Calculated properties

Crystal; Case; Functional; Remark; Result
bare (100) face of TiN; "reaction [C6H6O3P]* + Ru(tmm)(CO)3 → [C6H6O3P]Ru(tmm)(CO)2* + CO (Ru(tmm)(CO)3 = tricarbonyl(trimethylenemethane)ruthenium) at a full inhibitor layer of phenylphosphonic acid (bound by PhPO3H2 → PC6H6O3* + ½ H2; 4.5 per nm²), less one molecule per cell,, 1.78 nm² supercell"; r2SCAN+rVV10; -; "transition-state Bader charge of the reacting O atom -1.47 e; transition-state Bader charge of the reacting Ru atom 0.89 e; transition-state Bader charge of the reacting C atom 1.14 e"
bare Cu(111); "reaction C8H17S* + H2O → OctSH + OH* at a full inhibitor layer of 1-octanethiol (bound by OctSH → C8H17S* + ½ H2; 6.1 per nm²), 1.48 nm² cell"; r2SCAN+rVV10; -; "transition-state Bader charge of the reacting S atom -0.14 e; transition-state Bader charge of the reacting O atom -1.18 e; transition-state Bader charge of the reacting H atom 0.19 e"
clean C54-TiSi2(001); "H2O adsorbed on a full inhibitor layer of butanal (bound by butanal → C4H7O* + H*; 3.8 per nm²), 1.57 nm² surface unit cell, gas-phase pressure of 10 Pa"; transition-state theory on rev-vdW-DF2//r2SCAN+rVV10; "r2SCAN+rVV10 missed its lab check on layers' densities and losses; the slab has a lower form"; log₁₀ of the equilibrium fractional surface coverage of the undissociated molecule at 250 °C, reactions excluded -6.2
bare Mo(110); "reaction MoCl5 → MoCl4* + Cl* at a full inhibitor layer of 1,3-diisopropylimidazol-2-ylidene (bound by IiPr → C9H15N2* + ½ H2; 2.0 per nm²), 1.54 nm² cell, gas at 10 Pa"; transition-state theory on r2SCAN+rVV10; "not checked against measurements; each molecule is taken to wait as the bound ion; from a constrained structure, not a true saddle; the adsorbed precursor is ionized, so this holds only at about one per cell; the reference layer relaxed to a lower form; with estimated vibrations"; "log10 of the pre-exponential factor for the reaction from the adsorbed state in s⁻¹ at 400 °C 12.0; base-10 logarithm of the unimolecular rate constant from the adsorbed state in s⁻¹ at 400 °C 12.0; base-10 logarithm of the per-site forward rate in s⁻¹ at 400 °C, assuming no reverse reaction 4.1"
clean tungsten (110) surface; "reaction Hf(NMe2)4 → C8H23HfN4* + H* (by C-H scission; Hf(NMe2)4 = tetrakis(dimethylamido)hafnium) at a full inhibitor layer of dichlorodimethylsilane (bound by SiMe2Cl2 → SiC2H6* + 2 Cl*; 2.0 per nm²), less one molecule per cell,, 1.48 nm² surface unit cell, gas-phase pressure of 10 Pa"; transition-state theory on r2SCAN+rVV10; "not checked against measurements; assumes that the H is carried off; with estimated vibrations"; "log10 of the site-normalised net rate (s⁻¹) at 150 °C, parallel reactions not considered 3.2; log10 of the site-normalised net rate (s⁻¹) at 250 °C, parallel reactions not considered 1.4; log10 of the site-normalised net rate (s⁻¹) at 350 °C, parallel reactions not considered 0.1"
bare (100) face of TiC; "reaction Ru(EtCp)2 → C14H17Ru* + H* (by C-H scission; Ru(EtCp)2 = bis(ethylcyclopentadienyl)ruthenium) at a full inhibitor layer of butanethiol (bound by BuSH → C4H9S* + H*; 2.5 per nm²), less one molecule per cell,, 1.21 nm² supercell"; rev-vdW-DF2//r2SCAN+rVV10; "not checked against measurements; an unconfirmed saddle"; "transition-state level, with the zero of energy at the separated reactants 1.01 eV; Ea from the adsorbed state 2.09 eV; shift of the transition-state energy by the inhibitor, inhibited less uninhibited surface, each at its best site 0.28 eV"
amorphous MoO3 slab with a surface OH density of 4.1 per nm², modeling the native oxide on molybdenum; reaction O-H* + Ru(EtCp)(dmpd) → O-Ru(EtCp)* + Hdmpd (Ru(EtCp)(dmpd) = (2,4-dimethylpentadienyl)(ethylcyclopentadienyl)ruthenium), 1.46 nm² supercell; optB88-vdW//r2SCAN+rVV10; "r2SCAN+rVV10 missed its lab check on barriers; from a constrained structure, not a true saddle; one patch of a glass that a learned potential made"; transition-state level, with the zero of energy at the separated reactants -0.87 eV
clean cobalt (0001) surface; "reaction MoCl5 → MoCl4* + Cl* at a full inhibitor layer of butanal (bound by butanal → C4H7O* + ½ H2; 6.1 per nm²), less one molecule per cell,, 1.47 nm² supercell"; r2SCAN+rVV10; "not checked against measurements; its electronic state is in doubt; the inhibitors move aside, over an unknown barrier; the reference layer relaxed to a lower form"; E(adsorbed products) − E(separated reactants) -0.81 eV
clean ruthenium (10-10) surface; "reaction HfCl4 → HfCl3* + Cl* at a full inhibitor layer of (dimethylamino)trimethylsilane (bound by SiMe3(NMe2) → SiC5H14N* + ½ H2; 2.2 per nm²), less one molecule per cell,, 0.92 nm² supercell"; r2SCAN+rVV10; r2SCAN+rVV10's magnetism here may be an artefact; "r‡(Hf–Cl) for the reacting atoms 3.14 Å; r‡(Hf–Ru) for the reacting atoms 2.73 Å; r‡(Cl–Ru) for the reacting atoms 2.44 Å"
HfO2 (amorphous, bare surface); reaction Mo(CO)6 → Mo(CO)5* + CO, 1.19 nm² supercell; r2SCAN+rVV10; "not checked against measurements; one patch of a glass that a learned potential made"; "E(adsorbed products) − E(separated reactants) -0.90 eV; ΔE_rxn (separated reactants → separated products) -0.63 eV"
2×1 reconstruction of Si(100) with one NH2 and one H coadsorbed on each dimer and NH2 at the same end of every dimer in a row; reaction MoOCl4 → MoCl4* + O*, 1.18 nm² supercell; rev-vdW-DF2//r2SCAN+rVV10; "r2SCAN+rVV10 missed its lab check on barriers; an electron probably moves on adsorption"; Ea from the adsorbed state 0.96 eV
Ge(100)-(2×1) with two H per dimer, one on each dimer atom; reaction Ge-H* + MoO2Cl2 → Ge-(MoO2Cl2·H)*, 1.28 nm² supercell; r2SCAN+rVV10; -; "dTS(H–Mo) of the bond formed in the reaction 1.78 Å; dTS(O–Ge) of the bond formed in the reaction 2.15 Å; dTS(Ge–H) of the bond cleaved in the reaction 1.86 Å; lower bound on the magnitude of the imaginary vibrational frequency at the transition state 110 cm⁻¹"
pristine cubic TaN(100), distorted; "reaction SiMe3(NMe2) → C5H14NSi* + H* (by C-H scission, on the surface's metal atoms; SiMe3(NMe2) = (dimethylamino)trimethylsilane), 1.54 nm² supercell"; optB88-vdW//r2SCAN+rVV10; "r2SCAN+rVV10 missed its lab check on barriers; a structure isn't fully relaxed; its electronic state is in doubt; the ideal slab's distortion is peculiar to this cell"; "Ea from the adsorbed state 0.75 eV; transition-state level, with the zero of energy at the separated reactants -0.49 eV"
Si0.5Ge0.5(100)-(2×1), with one H on each dimer atom; MoO2Cl2 adsorbed, 1.22 nm² cell, gas at 10 Pa; transition-state theory on optB88-vdW//r2SCAN+rVV10; "not checked against measurements; one random arrangement of the alloy"; log₁₀ of the equilibrium fractional surface coverage of the undissociated molecule at 250 °C, reactions excluded -8.3
amorphous SiO2 film surface with an areal OH density of 4.1/nm²; "H2 adsorbed on a full inhibitor layer of octylphosphonic acid (bound by OctPO3H2 + OH* → PC8H18O3* + H2O; 4.1 per nm²), 1.45 nm² supercell"; r2SCAN+rVV10; "one patch of a glass that a learned potential made; the reference surface relaxed to a lower form; the slab has a lower form"; "change in the cell's dipole moment on adsorption (positive if its positive end points outward) 0.00 e Å; zero-point energy (ZPE) contribution to the adsorption energy 0.07 eV; harmonic entropy change of adsorption, ΔS_ads(250 °C, 1 bar) -84 J/(mol K)"
amorphous Al2O3 film surface with an areal OH density of 7.2/nm²; "reaction O-[C3H9Si]* + WF6 → O-WF5* + [C3H9Si]F at a full inhibitor layer of (dimethylamino)trimethylsilane (bound by SiMe3(NMe2) + H* → SiC3H9* + C2H7N; 2.7 per nm²), 1.11 nm² surface unit cell, gas-phase pressure of 10 Pa"; transition-state theory on HSE06-D3(BJ)//r2SCAN+rVV10; "not checked against measurements; one patch of a glass that a learned potential made; the slab has a lower form; with estimated vibrations"; "log10 of the site-normalised net rate (s⁻¹) at 250 °C, parallel reactions not considered -8.6; log10 of the site-normalised net rate (s⁻¹) at 400 °C, parallel reactions not considered -6.9; log10 of the site-normalised net rate (s⁻¹) at 550 °C, parallel reactions not considered -5.9"
clean rhodium (111) surface; full inhibitor layer of butanethiol (bound by BuSH → C4H9S* + ½ H2), 0.99 nm² supercell, coverage of 7.0 molecules/nm²; rev-vdW-DF2//r2SCAN+rVV10; "r2SCAN+rVV10 missed its lab check on layers' densities and losses; its electronic state is in doubt"; average reaction energy per molecule -1.64 eV
disordered RuO2 layer on Ru(0001), with 3.8 OH per nm² (a model of ruthenium's native oxide), carrying the product of O-H* + MoF6 → O-MoF5* + HF; reaction MoF5* + H2 → MoHF4* + HF, 1.57 nm² surface unit cell, gas-phase pressure of 10 Pa; transition-state theory on rev-vdW-DF2//r2SCAN+rVV10; "not checked against measurements; its electronic state is in doubt; one patch of a glass that a learned potential made; the precursor's own reaction is doubtful; the product isn't quite the equation's"; "log10 of the site-normalised net rate (s⁻¹) at 150 °C, parallel reactions not considered -11.5; log10 of the site-normalised net rate (s⁻¹) at 250 °C, parallel reactions not considered -8.7; log10 of the site-normalised net rate (s⁻¹) at 350 °C, parallel reactions not considered -6.9; log10 of the site-normalised net rate (s⁻¹) at 450 °C, parallel reactions not considered -5.6"
amorphous Si3N4 surface with 4.3 NH2 nm⁻² and 4.3 NH nm⁻²; "reaction C8H18O3P* + H2O → OctPO3H2 + OH* at a full inhibitor layer of octylphosphonic acid (bound by OctPO3H2 + NH2* → PC8H18O3* + NH3; 4.3 per nm²), 1.16 nm² surface unit cell, gas-phase pressure of 10 Pa"; transition-state theory on ωB97M-V//r2SCAN+rVV10; "r2SCAN+rVV10 missed its lab check on layers' densities and losses; its edge-sharing tetrahedra may be unusually reactive; one patch of a glass that a learned potential made; the slab has a lower form"; "activation energy for reaction out of the adsorbed state from the Arrhenius equation at 250 °C 1.26 eV; base-10 logarithm of the unimolecular rate constant from the adsorbed state in s⁻¹ at 250 °C 1.2; log10(k_−1/s⁻¹) for the reverse step at 250 °C 2.7; Ea for desorption of the gaseous product (Arrhenius, 250 °C) 2.09 eV; log10 of the desorption rate constant of the gaseous product in s⁻¹ at 250 °C 1.8; log10 of the fraction of impinging molecules that react at 250 °C -15.3"
amorphous InGaZnO4 film surface with an areal OH density of 6.9/nm²; reaction O-H* + Hf(MeCp)2Me(OMe) → O-Hf(MeCp)2(OMe)* + CH4 (Hf(MeCp)2Me(OMe) = methoxo(methyl)bis(methylcyclopentadienyl)hafnium), 1.16 nm² supercell; rev-vdW-DF2//r2SCAN+rVV10; "not checked against measurements; one patch of a glass that a learned potential made; the slab has a lower form"; "E(adsorbed products) − E(separated reactants) -2.25 eV; ΔE_rxn (separated reactants → separated products) -2.22 eV; reaction energy for desorption of the gaseous product 0.02 eV"
amorphous TiO2 with 4.1 OH per nm², carrying the product of O-H* + MoO2(acac)2 → O-MoO2(acac)* + Hacac; reaction MoO2(acac)* + H2 → MoHO(OH)(acac)*, 1.46 nm² cell, gas at 10 Pa; transition-state theory on r2SCAN+rVV10; "not checked against measurements; one patch of a glass that a learned potential made; the precursor's own reaction is doubtful; with estimated vibrations"; "log10 of the pre-exponential factor for the reaction from the adsorbed state in s⁻¹ at 250 °C 11.8; base-10 logarithm of the unimolecular rate constant from the adsorbed state in s⁻¹ at 250 °C -6.0"
amorphous WO3 with 4.1 OH per nm² (a model of tungsten's native oxide); "reaction C6H11O* + H2 → C6H12O + H* at a full inhibitor layer of 3-hexyne (bound by hexyne + H* → C6H11*; 2.7 per nm²), 1.46 nm² cell"; r2SCAN+rVV10; "this method missed its lab check on layers' densities and losses; one patch of a glass that a learned potential made"; "Ea from the adsorbed state 2.32 eV; transition-state level, with the zero of energy at the separated reactants 2.26 eV; E(adsorbed products) − E(separated reactants) 1.16 eV; ΔE_rxn (separated reactants → separated products) 1.61 eV; reaction energy for desorption of the gaseous product 0.45 eV"
clean platinum (111) surface; "H2O adsorbed on a full inhibitor layer of butanethiol (bound by BuSH → C4H9S* + ½ H2; 5.4 per nm²), 1.67 nm² supercell"; r2SCAN+rVV10; the reference surface relaxed to a lower form; "change in the cell's dipole moment on adsorption (positive if its positive end points outward) -0.17 e Å; Δφ on adsorption 0.19 eV; zero-point energy (ZPE) contribution to the adsorption energy 0.07 eV; harmonic entropy change of adsorption, ΔS_ads(250 °C, 1 bar) -136 J/(mol K)"
m-ZrO2(-111) hydroxylated with 4.5 bridging OH nm⁻²; "reaction Ru(acac)3 → RuC15H21O6* (in which its C bonds to the surface's O; Ru(acac)3 = tris(acetylacetonato)ruthenium), 1.33 nm² supercell"; r2SCAN+rVV10; "this method missed its lab check on barriers; a lower, reacted state exists; crowded by its periodic images"; Ea from the adsorbed state 0.55 eV
Cu2O(100) with 5.6 bridging OH per nm² (a model of copper's native oxide), carrying the product of O-H* + Mo(NMe2)4 → O-Mo(NMe2)3* + HNMe2; reaction Mo(NMe2)3* + H2 → MoH(NMe2)2* + HNMe2, 1.43 nm² supercell; optB88-vdW//r2SCAN+rVV10; "not checked against measurements; a structure isn't fully relaxed"; "ΔE_rxn (separated reactants → separated products) 0.99 eV; reaction energy for desorption of the gaseous product 0.94 eV"